| Crystal | Symmetry | Case | Functional | Remark | Result |
|---|---|---|---|---|---|
| isolated slab of 6 cation layers cleaved from bulk rutile TiO2 (P42/mnm) along the (100) plane | - | cell: 2×2, cell area: 54 Å², HF uptake: 5 per face per cell | PBEsol on r2SCAN+rVV10 geometries | not checked against measurements; these methods wrongly put other TiO2 phases below rutile | total energy referenced to the bulk P42/mnm rutile phase and isolated HF molecules (T = 0 K) -264.2 meV per cation |
| cubic Y2O3 | Ia-3 | complex formed by Y-site Ge and O-site N, charge -1, spin 1/2, on the Y site with 6 O at a mean 2.28 Å, about C1 symmetry, nucleus: Ge with 1 N at 1.82 Å and 2 O at 1.91 to 1.95 Å, part of the defect and with the most spin | DD-PBE0 on HSE06 geometries | this charge is never the stable one | e²qQ/h of ⁷³Ge 65.8 MHz; site spin magnetisation (Voronoi-cell integration) 0.469 electrons |
| clean NiSi(010) (Pnma setting, b the shortest axis) | - | C atom (bonded to H, 2 C and Ru; one of 5 alike) of intact adsorbed RuCp2, 0.89 nm⁻² coverage | PBEsol ΔSCF on r2SCAN+rVV10 geometries | not checked against measurements; the thin slab distorts; the surface is metastable, as it has a lower form; partly dissociated, with a bond stretched by over 18% | C 1s core-level shift relative to C bonded to H, 2 C and Ru in gas-phase RuCp2 (adsorbate-free surface's work function added) -0.52 eV |
| β-Ga2O3 | C2/m | complex formed by Ga-site Li and a H interstitial, charge 0, spin 1/2, on the Ga site with 4 O at a mean 1.84 Å, about C1 symmetry, nucleus: Ga with 4 O at 1.82 to 1.86 Å, 3.3 Å from the atom with the most spin | PBEsol on HSE06 geometries | - | e²qQ/h for ⁶⁹Ga 16.8 MHz; site spin magnetisation (Voronoi-cell integration) -0.001 electrons |